DFT results

near-surface B out-diffusion in tetragonal WSi2(112) (Si-terminated), 1.2 B atoms/nm², from its most stable site up to 2.15 Å deep to that on the surface
functional: BEEF-vdW + harmonic transition-state theory on rescaled rev-vdW-DF2 geometries and vibrations
remark: not checked against measurements
log10 of the rate constant in s⁻¹ (200 °C): 4.9
log10 of the rate constant in s⁻¹ (300 °C): 6.4
log10 of the rate constant in s⁻¹ (400 °C): 7.5

inward diffusion of H at the Mo/Si-terminated tetragonal MoSi2(110) surface, the most weakly bound atom of an adsorbed layer of 9.3 H atoms/nm² (5 per cell), with the others left on the surface, from its most stable site on the surface to that up to 2.15 Å deep, no tunneling
functional: r²SCAN+rVV10 + harmonic transition-state theory on rescaled rev-vdW-DF2 geometries and vibrations
remark: not checked against measurements; metastable, as a structure with two adatoms bonded lies lower
log10 of the rate constant in s⁻¹ (200 °C): -1.8
log10 of the rate constant in s⁻¹ (300 °C): 0.8
log10 of the rate constant in s⁻¹ (400 °C): 2.6

N diffusion in Rh toward the stepped (211) surface, 1.4 N atoms/nm², from its most stable site up to 2.15 Å deep to that on the surface
functional: BEEF-vdW + harmonic transition-state theory on rescaled rev-vdW-DF2 geometries and vibrations
remark: the same calculation in rev-vdW-DF2 missed its lab check
log10 of the rate constant in s⁻¹ (200 °C): 10.9
log10 of the rate constant in s⁻¹ (300 °C): 11.3
log10 of the rate constant in s⁻¹ (400 °C): 11.5

inward migration of O at the (0001) surface of ferromagnetic Co, the most weakly bound atom of an adsorbed layer of 4.2 O atoms/nm² (2 per cell), with the others left on the surface, from its most stable site up to 2.15 Å deep to that 2.15 to 4.3 Å deep
functional: RPBE + harmonic transition-state theory on rescaled rev-vdW-DF2 geometries and vibrations
remark: not checked against measurements; a lower route may have been missed
log10 of the rate constant in s⁻¹ (200 °C): -1.9
log10 of the rate constant in s⁻¹ (300 °C): 0.7
log10 of the rate constant in s⁻¹ (400 °C): 2.5